{"compound": "VNbI6", "space_group": "P-31m, no. 162", "system": "neutral hydrogen interstitial, 24-atom supercell, elemental reference states", "method": "rVV10", "E_form [eV]": 2.04}
{"compound": "PbIn2CaCl6", "space_group": "R3, no. 146", "system": "neutral xenon interstitial, 30-atom supercell, elemental reference states", "method": "OFR2", "remark": "doubtful: it includes the strain energy of another functional's geometry", "E_form [eV]": 0.41}
{"compound": "TaRhO4", "space_group": "P2/c, no. 13", "system": "neutral copper interstitial, 48-atom supercell, elemental reference states", "method": "AM05", "remark": "doubtful: it includes the strain energy of another functional's geometry", "E_form [eV]": 3.08}
{"compound": "Pd2LaBaAs2", "space_group": "P-3m1, no. 164", "system": "neutral palladium-on-arsenic antisite, 24-atom supercell, elemental reference states", "method": "PET-OMAD-S (machine-learned potential)", "E_form [eV]": 1.75}
{"compound": "Hf2Be17", "space_group": "R-3m, no. 166", "system": "neutral hafnium vacancy, beryllium-rich, 38 atoms/cell", "method": "hybrid DFT (HSE06)", "remark": "doubtful: it includes the strain energy of another functional's geometry", "E_form [eV]": 2.73}
{"compound": "Mo3TiS6Se2", "space_group": "Pmm2, no. 25", "system": "neutral selenium vacancy, 48-atom supercell, elemental reference states", "method": "DFT (r2SCAN)", "remark": "doubtful: it includes the strain energy of another functional's geometry", "E_form [eV]": 2.75}
{"compound": "Ni4Pt3Co2Fe3", "space_group": "Pm, no. 6", "system": "neutral nickel vacancy (next to 2 Co, 4 Fe and 6 Ni), 24-atom supercell, elemental reference states", "method": "DFT (PBEsol)", "E_form [eV]": 2.16}
{"compound": "Ga3Al5As8", "space_group": "Pmm2", "system": "neutral Ga-on-Al antisite (site 2 of 4), 64-atom cell, from the pure elements", "method": "DFT (r2SCAN)", "E_form [eV]": 0.37}
{"compound": "YSc5S6", "space_group": "C2/m", "system": "neutral Y-on-Sc antisite (site 2 of 3), 36-atom cell, from the pure elements", "method": "DFT (r2SCAN)", "E_form [eV]": -0.20}
{"compound": "Ca4Pd2N", "space_group": "I4/mmm", "system": "neutral N vacancy, 35-atom cell, from the pure elements", "method": "DFT (r2SCAN)", "E_form [eV]": 1.83}
{"compound": "LaCaAsSe", "space_group": "R3m, no. 160", "system": "neutral lanthanum-on-calcium antisite, 28-atom supercell, elemental reference states", "method": "hybrid DFT (HSE06)", "remark": "doubtful: it includes the strain energy of another functional's geometry", "E_form [eV]": -0.48}
{"compound": "Zn3HgCd4Se8", "space_group": "Cm, no. 8", "system": "neutral cadmium-on-zinc antisite (site 1 of 3), 32-atom supercell, elemental reference states", "method": "DFT (r2SCAN)", "E_form [eV]": 0.15}
{"compound": "IrV6Ge", "space_group": "Pm-3, no. 200", "system": "neutral vanadium-on-germanium antisite, 32-atom supercell, elemental reference states", "method": "DFT (r2SCAN)", "E_form [eV]": 0.84}
{"compound": "W2TaN3", "space_group": "P3m1, no. 156", "system": "neutral tungsten vacancy (site 3 of 4), 48-atom supercell, elemental reference states", "method": "DFT (PBEsol)", "E_form [eV]": 1.31}
{"compound": "Bi4SeS2", "space_group": "R-3m, no. 166", "system": "neutral selenium vacancy, 28-atom supercell, elemental reference states", "method": "MACE-MPA-0 (machine-learned potential)", "remark": "doubtful: it includes the strain energy of another functional's geometry", "E_form [eV]": 2.06}
{"compound": "Mg2YAg", "space_group": "Cmcm", "system": "neutral Mg vacancy, 32-atom cell, from the pure elements", "method": "DFT-LDA", "remark": "doubtful: it includes the strain energy of another functional's geometry", "E_form [eV]": 1.79}
{"compound": "Zn6S5Te", "space_group": "C2, no. 5", "system": "neutral sulfur vacancy (site 3 of 3), 36-atom supercell, elemental reference states", "method": "DFT-LDA", "remark": "doubtful: it includes the strain energy of another functional's geometry", "E_form [eV]": 3.91}
{"compound": "Au3NiLa2Ge4", "space_group": "P-4m2, no. 115", "system": "neutral germanium vacancy (site 1 of 3), 30-atom supercell, elemental reference states", "method": "DFT (PBEsol)", "E_form [eV]": 0.73}
{"compound": "Ag3Au2Y3", "space_group": "P31m, no. 157", "system": "neutral hydrogen interstitial, 24-atom supercell, elemental reference states", "method": "DFT (PBEsol)", "E_form [eV]": -0.38}
{"compound": "Ni3PdCa2As4", "space_group": "P-4m2, no. 115", "system": "neutral palladium-on-calcium antisite, 30-atom supercell, elemental reference states", "method": "BEEF-vdW", "remark": "doubtful: it includes the strain energy of another functional's geometry", "E_form [eV]": 3.08}
{"compound": "MgZn6Se7", "space_group": "R3m", "system": "neutral Zn vacancy (site 3 of 6), 42-atom cell, from the pure elements", "method": "hybrid DFT (HSE06)", "remark": "doubtful: it includes the strain energy of another functional's geometry", "E_form [eV]": 4.63}
{"compound": "Ni7Mo", "space_group": "P-6m2, no. 187", "system": "neutral nickel vacancy (site 3 of 3), molybdenum-rich, 24 atoms/cell", "method": "hybrid DFT (HSE06)", "remark": "doubtful: it includes the strain energy of another functional's geometry", "E_form [eV]": 1.74}
{"compound": "LaMg4Sr", "space_group": "F-43m, no. 216", "system": "neutral oxygen interstitial, 24-atom supercell, elemental reference states", "method": "r²SCAN+D3(BJ)-ATM", "E_form [eV]": -4.93}
{"compound": "ZnSn2MgO4", "space_group": "Pm, no. 6", "system": "neutral magnesium-on-tin antisite (site 1 of 2), 32-atom supercell, elemental reference states", "method": "TM", "remark": "doubtful: it includes the strain energy of another functional's geometry", "E_form [eV]": -1.95}
{"compound": "GeSiC", "space_group": "Cm, no. 8", "system": "neutral carbon vacancy (site 1 of 2), 36-atom supercell, elemental reference states", "method": "DFT (r2SCAN)", "E_form [eV]": 0.15}
{"compound": "HgCd2MgTe4", "space_group": "Pm, no. 6", "system": "neutral tellurium vacancy (next to 3 Cd and 1 Mg), 32-atom supercell, elemental reference states", "method": "DFT (PBEsol)", "E_form [eV]": 2.75}
{"compound": "ZnPt3Ba2Si4", "space_group": "P-4m2, no. 115", "system": "neutral interstitial silicon, 30-atom supercell, elemental reference states", "method": "DFT-LDA", "remark": "doubtful: it includes the strain energy of another functional's geometry", "E_form [eV]": 0.70}
{"compound": "ZrIBr2", "space_group": "Amm2, no. 38", "system": "neutral bromine vacancy (site 1 of 3), 32-atom supercell, elemental reference states", "method": "PET-MAD-S 1.6 (machine-learned potential)", "remark": "doubtful: it includes the strain energy of another functional's geometry", "E_form [eV]": 3.72}
{"compound": "K2TeBr4I2", "space_group": "I4/m, no. 87", "system": "neutral iodine-on-tellurium antisite, 36-atom supercell, elemental reference states", "method": "DFT-LDA", "remark": "doubtful: it includes the strain energy of another functional's geometry", "E_form [eV]": 1.71}
{"compound": "Cd4RbP2As", "space_group": "R-3m, no. 166", "system": "neutral rubidium vacancy, 32-atom supercell, elemental reference states", "method": "PET-OMat-S (machine-learned potential)", "E_form [eV]": 1.63}
{"compound": "PdRhCa2", "space_group": "Fm-3m, no. 225", "system": "neutral calcium vacancy, 32-atom supercell, elemental reference states", "method": "PET-OMat-S (machine-learned potential)", "E_form [eV]": 2.94}
{"compound": "Ge2HfTiO6", "space_group": "R3m, no. 160", "system": "neutral germanium vacancy (site 1 of 2), 40-atom supercell, elemental reference states", "method": "DFT (PBEsol)", "E_form [eV]": 2.71}